Calculated properties

Task: estimate the LC-ωPBE-D3(BJ)/SMD//B3LYP-D4 result for the aqueous cleavage of the Ge-O bond of Ge(OH)F2-OGe(OH)3 (a cluster model of GeO2) by water (3 further explicit waters, in pure water, an alternative to the lowest path found, associative path) (remark: this method missed its lab check).
Answer: maximum Gibbs energy rise from the reactants or any minimum to a later transition state at 25 °C 35.1 kJ mol⁻¹

Task: estimate the PBE0-D3(BJ)/SMD//B3LYP-D4 result for the aqueous cleavage of the Si-N bond of Si(OH)3-NHSi(CH3)3 (a cluster model of SiCN) by H3PO4 (3 further explicit waters, etchant at 1 mol/L, associative path) (remark: this method missed its lab check; ωB97M-V's Si-N barriers are far below those from measured etch rates).
Answer: maximum Gibbs energy rise from the reactants or any minimum to a later transition state at 25 °C 21.6 kJ mol⁻¹ and log₁₀(k_TST/s⁻¹) per bond (25 °C, [etchant] = 1 M) 9.0

Task: estimate the ωB97M-V/C-PCM//B3LYP-D4 result for the aqueous cleavage of the Si-O bond of Si(OSi(OH)3)F2-OSi(OH)3 (a cluster model of SiO2) by HF (3 additional explicit H₂O, etchant at 1 mol L⁻¹, associative reaction path) (remark: this method missed its lab check).
Answer: maximum Gibbs energy rise from the reactants or any minimum to a later transition state at 25 °C 41.6 kJ mol⁻¹ and log₁₀(k_TST/s⁻¹) per bond (25 °C, [etchant] = 1 M) 5.5

Q: What does LC-ωPBE-D3(BJ)/SMD//B3LYP-D4 give for the oxidation of the Ge–Si bond in the SiGe cluster model GeH₃-SiH₃ by HO₂⁻ in water (extra explicit H2O: 3, etchant: 1 mol/L, reaction type: multistep oxidation) (remark: this method missed its lab check; ωB97M-V's barriers for Ge and SiGe are far above those from measured etch rates)?
A: The maximum Gibbs energy rise from the reactants or any minimum to a later transition state at 25 °C is 69.6 kJ mol⁻¹ and the log₁₀(k_TST/s⁻¹) per bond (25 °C, [etchant] = 1 M) is 0.6.